DFT results

formula	symmetry	system	theory	remark	result	experiment
PbSiGe2	Pmn21	(100) surface, 8.4 Å film	r2SCAN+SOC	-	calculated band gap 0.3 eV	-
monoclinic lithium niobate	C2/c	(001) surface plane, 14.7 Å film	WC	-	EA 3.1 eV	LiNbO3 (R3c): electron affinity = 1.5 eV
orthorhombic aluminum arsenide	Cmc2<sub>1</sub>	neutral As vacancy defect, under -1% of biaxial strain in the (10-10) plane, 32-atom cell	DFT-LDA	doubtful	total magnetic moment per cell 0.405 μ_B; maximum atom-resolved spin moment 0.021 μ_B	-
Nb2CS2	R-3m	Cl substituting for S, 1 in 14	DFT-LDA	-	density of states within about 0.4 eV of the Fermi energy 0.307 states/eV per atom	-
monoclinic ordered In<sub>0.5</sub>Ga<sub>0.5</sub>Sb	C2	-	GGA-PBEsol	-	calculated band gap 0.0 eV	In0.5Ga0.5Sb (alloy, F-43m): band gap = 0.43 eV
monoclinic ordered Cd<sub>0.25</sub>Zn<sub>0.75</sub>S<sub>0.75</sub>Se<sub>0.25</sub>	Cm	under +1.6% of biaxial strain in the (001) plane (on the ordered crystal's own axes)	BLYP+D3	-	calculated widest gap in the density of states around E<sub>F</sub> 1.576 eV; calculated HOMO-LUMO gap 1.576 eV	-
GaSc5N6	P-3m1	C substituting for N (site 3 of 3), 16.7% C	r²SCAN	doubtful: the moment doesn't fit the electron count, so bands are partly filled on this k-mesh	total magnetic moment per cell 0.723 μ_B; maximum atom-resolved spin moment 0.209 μ_B	-
cubic ordered Rb<sub>0.75</sub>Na<sub>0.25</sub>H	Pm-3m	-	PET-MAD-S 1.6+D3(BJ) (machine-learned potential)	-	ΔH<sub>f</sub> -0.2 eV per atom	-
tetragonal ordered W<sub>0.5</sub>Mo<sub>0.5</sub>O<sub>3</sub>	P4mm	-	r²SCAN	-	calculated widest gap in the density of states around E<sub>F</sub> 0.473 eV; calculated HOMO-LUMO gap 0.473 eV	-
orthorhombic SnSi<sub>2</sub>Ge<sub>3</sub>	Imm2	(010) surface plane, 18.2 Å film, hydrogen-capped	LAK	-	EA 3.3 eV	-
triclinic Ga<sub>6</sub>PSb<sub>5</sub>	P1	neutral Sb vacancy defect (site 3 of 5), 24-atom cell, from the pure elements	optB88-vdW	doubtful: it includes the strain energy of another functional's geometry	energy of formation 1.1 eV	-
Ti2HfCN2	Imm2	neutral C vacancy, 30-atom cell	r²SCAN	-	density of states within about 0.4 eV of the Fermi energy 0.354 states/eV per atom	-
monoclinic Sc<sub>5</sub>AlN<sub>6</sub>	C2/m	(100) surface plane, 20.1 Å film	GGA-PBE	-	average nearest-neighbor distance ⟨d<sub>NN</sub>⟩ 2.174 Å; slab thickness between the outermost nuclei 17.73 Å; closest atom–atom distance 2.101 Å	-
tetragonal ordered In<sub>0.4</sub>Al<sub>0.6</sub>As	I-4m2	-	SevenNet-l3i5 (machine-learned potential)	-	volume per atom 26 Å³ per atom	-
trigonal ordered Mg<sub>0.5</sub>Cd<sub>0.25</sub>Zn<sub>0.25</sub>O	P3m1	(11-20) surface plane, 8.4 Å film	GGA-PBE	-	ionization energy 5.6 eV	-
YSc5N6	C2/m	neutral N vacancy (next to 6 Sc), 36-atom cell, from the pure elements	GGA-PBE	doubtful: it includes the strain energy of another functional's geometry	energy of formation 3.7 eV	-
orthorhombic CuTaS<sub>3</sub>	Pnma	(001) surface plane, 11.7 Å film	HSE	-	EA 5.0 eV	-
triclinic Si<sub>5</sub>C<sub>7</sub>	P1	-	r²SCAN	-	ΔH<sub>f</sub> 0.7 eV per atom	-
ZrSnS<sub>2</sub>Se<sub>2</sub>	-	neutral Se vacancy defect in a sheet, 36-atom cell, from the pure elements	PET-OMat-S (machine-learned potential)	-	energy of formation 0.8 eV	-
alpha-PbF2	Pnma	(010) surface, 5.8 Å film	DFT-LDA	-	ionization energy 6.4 eV	-
trigonal PbSiC<sub>2</sub>	P3m1	(11-20) surface plane, 6.8 Å film	PBE+D3(BJ)	-	ionization energy 4.9 eV	-
indium monosulfide	-	ultrathin sheet	GGA-PBEsol	-	a-axis lattice constant 3.880 Å; b lattice parameter 5.804 Å; average nearest-neighbor distance ⟨d<sub>NN</sub>⟩ 2.521 Å; geometric thickness (center to center of the outermost atoms) 3.113 Å; average distance from S to its 3 nearest neighbors 2.538 Å	-
Na6TlBi	R-3m	neutral Bi vacancy, 32-atom cell, from the pure elements	GGA-PBEsol	-	energy of formation 1.8 eV	-
tetrataenite (NiFe)	-	(110) surface plane, 8.7 Å film	GGA-PBEsol	-	γ<sub>surf</sub> 2.8 J m-2	-